MnFeB2 (space group Amm2), (010) surface, 5.8 Å film by PBEsol+DMFT => long-time d-shell moment in the paramagnet (maximum over sites) 3.377 Bohr magnetons, largest instantaneous d-electron local moment 3.569 Bohr magnetons
Pd4Pt4Sn (space group I4/mmm) by PBEsol+DMFT => long-time d-shell moment in the paramagnet (maximum over sites) 0.058 Bohr magnetons, largest instantaneous d-electron local moment 0.726 Bohr magnetons, quasiparticle mass enhancement 1.050
(110) C1b MnRhSb surface, film thickness 10.6 Å by PBEsol+DMFT => long-time d-shell moment in the paramagnet (maximum over sites) 3.995 Bohr magnetons, largest instantaneous d-electron local moment 4.077 Bohr magnetons
Zr2VMnGe2 (space group P-4m2) by PBEsol+DMFT => long-time d-shell moment in the paramagnet (maximum over sites) 1.410 Bohr magnetons, largest instantaneous d-electron local moment 2.393 Bohr magnetons, quasiparticle mass enhancement 2.268
face-centered cubic nickel by PBEsol+DMFT => long-time d-shell moment in the paramagnet (maximum over sites) 0.317 Bohr magnetons, largest instantaneous d-electron local moment 1.039 Bohr magnetons
Li4MgCdCo2N4 (space group Pm) by PBEsol+DMFT (remark: not the ground state) => long-time d-shell moment in the paramagnet (maximum over sites) 2.801 Bohr magnetons, largest instantaneous d-electron local moment 2.840 Bohr magnetons
HfNb11 (space group Cmmm), (010) surface, 13.9 Å film by PBEsol+DMFT => long-time d-shell moment in the paramagnet (maximum over sites) 0.196 Bohr magnetons, largest instantaneous d-electron local moment 1.798 Bohr magnetons, quasiparticle mass enhancement 1.131
MgCrP2O7 (space group C2) by PBEsol+DMFT => long-time d-shell moment in the paramagnet (maximum over sites) 3.928 Bohr magnetons, largest instantaneous d-electron local moment 3.966 Bohr magnetons
MnFe3Se4 (space group P-42m), P substituting for Se, 1 in 16 by PBEsol+DMFT => long-time d-shell moment in the paramagnet (maximum over sites) 1.856 Bohr magnetons, largest instantaneous d-electron local moment 2.530 Bohr magnetons
MnPdCu4 (space group F-43m), neutral antisite Mn on the Pd sublattice, 24 atoms per supercell by PBEsol+DMFT => long-time d-shell moment in the paramagnet (maximum over sites) 3.860 Bohr magnetons, largest instantaneous d-electron local moment 3.947 Bohr magnetons
hexagonal gallium(III) sulfide, Ga-site Ti (site 1 of 2), substituted fraction x = 1/12 by PBEsol+DMFT => long-time d-shell moment in the paramagnet (maximum over sites) 0.988 Bohr magnetons, largest instantaneous d-electron local moment 1.523 Bohr magnetons
(010) Mo2N3 surface (space group Cm), film thickness 4.3 Å by PBEsol+DMFT => long-time d-shell moment in the paramagnet (maximum over sites) 0.164 Bohr magnetons, largest instantaneous d-electron local moment 1.720 Bohr magnetons, quasiparticle mass enhancement 1.155
Mn2Ge (space group P63/mmc), Ge-site Zn, substituted fraction x = 1/12 by PBEsol+DMFT => long-time d-shell moment in the paramagnet (maximum over sites) 3.293 Bohr magnetons, largest instantaneous d-electron local moment 3.501 Bohr magnetons
PdSbF6 (space group Fm-3m), neutral Pd interstitial, 32 atoms per supercell by PBEsol+DMFT => long-time d-shell moment in the paramagnet (maximum over sites) 1.731 Bohr magnetons, largest instantaneous d-electron local moment 1.846 Bohr magnetons
Ni15In4Sn (space group P4/mmm), Ga substituting for In (site 2 of 2), 25% Ga by PBEsol+DMFT => long-time d-shell moment in the paramagnet (maximum over sites) 0.231 Bohr magnetons, largest instantaneous d-electron local moment 1.029 Bohr magnetons
La2RuIrP2O2 (space group P-4m2) by PBEsol+DMFT => long-time d-shell moment in the paramagnet (maximum over sites) 0.047 Bohr magnetons, largest instantaneous d-electron local moment 1.443 Bohr magnetons